Computed values

At the r²SCAN+rVV10//rev-vdW-DF2 level, MoO2Br adsorbed on Mo(321) (remark: the same calculation in rev-vdW-DF2 missed its lab check; some starts fell apart, so it may be short-lived) shows an adsorption energy (negative if bound) of -7.29 eV and a formation energy (against Mo(s), HBr(g), H2O(g) and H2(g)) of -5.42 eV.
According to RPBE-D3//r²SCAN+rVV10, AlHMe2 adsorbed on Si(100)-(2×1), with one Cl on each dimer atom (coverage 0.85 per nm², intact) (remark: not checked against measurements; counts from the monomer, though the vapour can be largely dimers; at best metastable, as a reacted form is lower in r2SCAN+rVV10) has an adsorption energy (negative if bound) of -0.24 eV.